Simulation summary

RbNa2SbO4 (I-42m) (+2% biaxial strain in the (001) plane) was studied in PBEsol (remark: without LO-TO splitting), where its highest zone-center phonon equals 699 cm⁻¹. Sn2PtSe6 (P-31m) (+1.5% biaxial strain in the (0001) plane, other dimensions held) was studied in rev-vdW-DF2 (remark: without LO-TO splitting), where its highest zone-center phonon equals 222 cm⁻¹. RbLi2BN2 (I4/mmm) was studied in PET-OMAD-S+D3(BJ) (machine-learned potential) (remark: without LO-TO splitting), where its highest zone-center phonon equals 1662 cm⁻¹. Within r²SCAN, Ag2GeSiTe4 (Fmm2) (remark: without LO-TO splitting) is found to have a highest zone-center phonon of 352 cm⁻¹.